Simulation summary

With HSE06 hybrid DFT, we obtain for a chromium substitutional on cadmium (Cr(Cd)) in HgCd2Te2Se in Cmc21 an ε(+1/0) − E_v of 0.13 eV and an E_c − ε(+1/0) of 0.88 eV. With r2SCAN meta-GGA, we obtain for a sodium–silver defect pair (Na(Zn)–Ag(Zn)) in zinc-blende ZnS a binding energy (positive = bound) for Ag(Zn)⁺¹ + Na(Zn)⁻¹ → (Ag(Zn)–Na(Zn))⁰ of 0.33 eV, a binding energy (positive = bound) for Ag(Zn)⁰ + Na(Zn)⁻¹ → (Ag(Zn)–Na(Zn))⁻¹ of 0.09 eV and a binding energy (positive = bound) for Ag(Zn)⁻¹ + Na(Zn)⁻¹ → (Ag(Zn)–Na(Zn))⁻² of -0.48 eV. With HSE06 hybrid DFT, we obtain for a germanium–aluminum defect pair (Ge(Y)–Al(Y)) in cubic Y2O3 in Ia-3 (remark: the host may rearrange around Al_Y–Ge_Y(+3)) an ε(+3/+2) − E_v of 0.41 eV and an E_c − ε(+3/+2) of 5.24 eV. With r²SCAN+U+rVV10, we obtain for CoCl2·H2O(010) surface in Pna21 (outermost layer H, subsurface O, from the bulk band edges) an electron affinity of 4.5 eV. With r²SCAN+rVV10 with HSE06 band edges, we obtain for a lanthanum substitutional on barium (La(Ba)) in Ba2MgBiSb in Cmc21 (Wyckoff 4a (0, 0.03, 0), at the chemical potential limit that most favors the defect) (remark: further charges may be stable) an E_form at the VBM (q = +1) of -0.67 eV and an E_form at the VBM (q = 0) of 0.50 eV. With PBE0, we obtain for a sodium–hafnium defect pair (Na(i)–Hf(Si)) in quartz (SiO2) in P3221 (remark: the host may rearrange around Hf_Si–Na_i(-1); the host may rearrange around Na_i(-1)) a binding energy (positive = bound) for Hf(Si)⁰ + Na(i)⁻¹ → (Hf(Si)–Na(i))⁻¹ of 1.13 eV. Calculations on a neodymium substitutional on calcium (Nd(Ca)) in Ca5MgTe6 in C2/m (at (x, y, z) = (0, 0.33, 0), Wyckoff 4g) with HSE06 hybrid DFT (remark: 4f levels left out) yield an ε(+1/0) − E_v of 2.20 eV and an E_c − ε(+1/0) of 0.17 eV. With r2SCAN meta-GGA, we obtain for the (10-1) surface of Ba2In2O5 in C2/c (ending in Ba2O2 over In2O3, from the bulk band edges) an ionization potential (IP) of 3.4 eV. With r²SCAN+rVV10, we obtain for HgCN2(010) surface in P21/c (outermost layer CN2, subsurface Hg) a surface relaxation Δz of the outer C atoms (relative to the slab center, outward positive) of 0.07 Å. With r²SCAN+U, we obtain for a neutral phosphorus vacancy defect (Vac(P)) in SrCo2(PO4)2 in P-1 (2i site at (0.11, 0.78, 0.69), P-rich conditions) a defect formation energy (no ionic relaxation) of 15.94 eV and a variation of the total magnetic moment of 1 μ_B. Calculations on a dilute Mn solute in Pt2ZrGa in Cmcm with r2SCAN meta-GGA (remark: it replaces Zr; with a chemical potential of -1.97 eV for the replaced atom) yield an enthalpy of dissolution of the solute from its elemental form of -0.20 eV. With r2SCAN meta-GGA, we obtain for a titanium–phosphorus defect pair (Ti(Si)–P(C)) in 4H-SiC an ε(+1/0) − E_v of 2.04 eV.